one H2S molecule on suspended single-layer h-BN with a tetravacancy (one N plus its three neighbors) whose 6 edge atoms are substituted with O was studied in HSE06-D3(BJ) on r2SCAN+rVV10 geometries (remark: r2SCAN+rVV10 missed its lab check on the few such cases measured; partly strain, at r2SCAN+rVV10's lattice constant), where its saddle-point energy for passage through the sheet, referenced to the gas phase equals 2.29 eV and its activation barrier E_a for the physisorbed species to penetrate the sheet equals 2.61 eV. Within rev-vdW-DF2 on r2SCAN+rVV10 geometries, one H2 molecule on free-standing graphene with a divacancy (remark: r2SCAN+rVV10 missed its lab check on the few such cases measured; bonds of the sheet break open; one such state, which may not be the lowest) is found to have an energy relative to the free gas (dissociated and chemisorbed) of -2.10 eV.